With DFT-HSE06, we obtain for a ruthenium atom occupying a hafnium lattice site in monoclinic HfO2 (charge +1, spin 3/2, about C1 symmetry, nucleus: O with 1 Ru at 2.06 Å and 3 Hf at 2.20 to 2.43 Å, 2.06 Å from the atom with the most spin) a l = 1 component of the spin population in the atom's PAW sphere of 0.065 electrons.

With DFT-HSE06, we obtain for a fluorine atom occupying an oxygen lattice site complexed with an oxygen vacancy defect in alpha-Al2O3 in R-3c (charge 0, spin 1/2, about C1 symmetry, nucleus: O with 4 Al at 1.85 to 2.02 Å, 3.05 Å from the atom with the most spin) a l = 1 component of the spin population in the atom's PAW sphere of 0.022 electrons.

Calculations on a fluorine atom occupying an oxygen lattice site complexed with hydrogen in an interstitial position in α-quartz O2Si in P3_221 (charge +1, spin 1/2, about C1 symmetry, nucleus: O with 2 Si at 1.59 to 1.64 Å, 2.34 Å from the atom with the most spin) with DFT-HSE06 (remark: this charge is never the stable one) yield a l = 1 component of the spin population in the atom's PAW sphere of 0.046 electrons.

With DFT-HSE06, we obtain for an iron atom occupying a silicon lattice site in β-N4Si3 (charge -1, spin 5/2, about Cs symmetry, nucleus: N with 2 Si at 1.68 Å and 1 Fe at 1.90 Å, 1.9 Å from the atom with the most spin) a l = 1 component of the spin population in the atom's PAW sphere of 0.105 electrons.

With DFT-HSE06, we obtain for Zn on Ga's site in InGaZnO4 in P2/m (Ga and Zn ordered in rows, charge 0, spin 1/2, about Cs symmetry, nucleus: O with 1 Ga at 1.94 Å and 2 Zn at 2.07 Å, with the most spin) a l = 1 component of the spin population in the atom's PAW sphere of 0.643 electrons.

Calculations on a zinc atom occupying a gallium lattice site in wurtzite GaN (charge 0, spin 1/2, about Cs symmetry, nucleus: N with 3 Ga at 1.94 to 1.95 Å and 1 Zn at 2.15 Å, with the most spin) with DFT-HSE06 yield a l = 1 component of the spin population in the atom's PAW sphere of 0.312 electrons.

With DFT-HSE06, we obtain for Al on Ge's site in rutile GeO2 in P42/mnm (charge 0, spin 1/2, about Cs symmetry, nucleus: O with 1 Al at 1.97 Å and 2 Ge at 1.98 to 2.02 Å, with the most spin) a l = 1 component of the spin population in the atom's PAW sphere of 0.643 electrons.

With DFT-HSE06, we obtain for a vacancy of O next to a vacancy of Ti in rutile TiO2 in P42/mnm (charge -1, spin 1/2, about C1 symmetry, nucleus: O with 3 Ti at 1.89 to 2.07 Å, 2.84 Å from the atom with the most spin) (remark: this charge is never the stable one) a l = 1 component of the spin population in the atom's PAW sphere of 0.018 electrons.

With DFT-HSE06, we obtain for interstitial N next to interstitial O in 4H-SiC in P63mc (4H polytype, charge +2, spin 1/2, about Cs symmetry, nucleus: N with 2 C at 1.39 to 1.43 Å and 1 Si at 1.68 Å, part of the defect and with the most spin) a l = 1 component of the spin population in the atom's PAW sphere of 0.260 electrons.

With DFT-HSE06, we obtain for Al on Zr's site in monoclinic ZrO2 in P21/c (charge +1, spin 1, about C1 symmetry, nucleus: O with 1 Al at 2.00 Å and 3 Zr at 2.13 to 2.36 Å, 2.89 Å from the atom with the most spin) (remark: a lower, rearranged state exists) a l = 1 component of the spin population in the atom's PAW sphere of 0.040 electrons.

With DFT-HSE06, we obtain for Zn on In's site next to a vacancy of In in bixbyite In2O3 in Ia-3 (charge -1, spin 1/2, on the In site with 6 O at a mean 2.18 Å and the In site with 6 O at a mean 2.19 Å, about C1 symmetry, nucleus: O with 1 O at 1.31 Å and 1 In at 2.35 Å, 1.31 Å from the atom with the most spin) a l = 1 component of the spin population in the atom's PAW sphere of 0.344 electrons.

Calculations on a zinc atom occupying a silicon lattice site in N2OSi2 in Cmc2_1 (charge -1, spin 1/2, about C1 symmetry, nucleus: N with 3 Si at 1.72 to 1.73 Å, 2.72 Å from the atom with the most spin) with DFT-HSE06 yield a l = 1 component of the spin population in the atom's PAW sphere of 0.034 electrons.

Calculations on a carbon atom occupying an oxygen lattice site in β-Ga2O3 in C2/m (charge +1, spin 1/2, on the O site with 3 Ga at a mean 1.87 Å, about Cs symmetry, nucleus: O with 1 C at 1.45 Å and 2 Ga at 1.99 to 2.00 Å, 1.45 Å from the atom with the most spin) with DFT-HSE06 (remark: this charge is never the stable one) yield a l = 1 component of the spin population in the atom's PAW sphere of 0.043 electrons.

With DFT-HSE06, we obtain for nitrogen in an interstitial position in wurtzite OZn (charge +1, spin 1, about Cs symmetry, nucleus: O with 4 Zn at 1.92 to 1.98 Å, 2.95 Å from the atom with the most spin, mean of 2 alike) a l = 1 component of the spin population in the atom's PAW sphere of 0.019 electrons.

With DFT-HSE06, we obtain for interstitial H next to interstitial H in wurtzite AlN in P63mc (charge -1, spin 1/2, about C3v symmetry, nucleus: N with 4 Al at 1.88 to 1.90 Å, 2.36 Å from the atom with the most spin, mean of 3 alike) (remark: this charge is never the stable one) a l = 1 component of the spin population in the atom's PAW sphere of 0.031 electrons.

Calculations on N on O's site next to a vacancy of La in hexagonal La2O3 in P-3m1 (charge +1, spin 1/2, on the O site with 4 La at a mean 2.39 Å, about C1 symmetry, nucleus: O with 1 N at 1.37 Å and 3 La at 2.55 to 2.58 Å, 1.37 Å from the atom with the most spin) with DFT-HSE06 yield a l = 1 component of the spin population in the atom's PAW sphere of 0.099 electrons.

Calculations on a fluorine atom occupying an oxygen lattice site complexed with an oxygen vacancy defect in HfO4Zr in Pc (polar orthorhombic phase, Hf and Zr in alternate (001) planes, charge 0, spin 1/2, on the O site with 2 Hf and 1 Zr at a mean 2.11 Å and the O site with 2 Hf and 2 Zr at a mean 2.19 Å, about C1 symmetry, nucleus: O with 2 Hf at 2.03 to 2.13 Å and 1 Zr at 2.17 Å, 5.0 Å from the atom with the most spin) with DFT-HSE06 yield a l = 1 component of the spin population in the atom's PAW sphere of 0.003 electrons.

Calculations on a titanium vacancy defect in tetragonal O3SrTi in I4/mcm (charge -1, spin 1/2, about C1 symmetry, nucleus: O with 1 O at 1.32 Å and 2 Sr at 2.49 to 2.50 Å, part of the defect and with the most spin) with DFT-HSE06 (remark: this charge is never the stable one; the state is in doubt; some of the distortion may be the host's own) yield a l = 1 component of the spin population in the atom's PAW sphere of 0.426 electrons.